GGA-PBEsol predicts that In replacing Pd in GaPdHf4 in P4/mcc, No. 124 (1 out of 4) has a density of states within about 0.4 eV of the Fermi energy of 1.038 states/eV per atom.
GGA-PBEsol predicts that NbZrGe2Sb2 in P4mm, No. 99 has a density of states within about 0.4 eV of the Fermi energy of 0.304 states/eV per atom.